Formula, Space group, Theory, min. optical phonon freq. at Γ (imag. as negative) [cm-1]
ordered Ta0.4Nb0.6P, C2/m, SevenNet-l3i5 (machine-learned potential), -74.18